Calculated properties

| formula | symmetry | functional | lowest Γ-point phonon frequency excluding acoustic modes (imaginary reported as negative) [cm⁻¹] |
|---|---|---|---|
| AgCN | P6mm, #183 | optB88-vdW | 145.6 |
| InGaNAs | Pm, #6 | SevenNet-l3i5 (machine-learned potential) | 45.81 |